DFT results

[r²SCAN] amorphous InGaZnO4 (cooled at 270 K/ps), In atom (bonded to 6 O; 3.86 Å from the defect) at interstitial H (charge -1; as H on metal; nearest metals Zn at 1.6 Å, In at 2.1 Å, Ga at 2.3 Å, Ga at 2.9 Å and Ga at 3.0 Å) (remark: such values missed their lab check, which had only other elements; a learned potential made the glass; usually not the lowest form at this charge): quadrupole coupling C_Q of ¹¹⁵In = -291 MHz, field-gradient asymmetry η = 0.63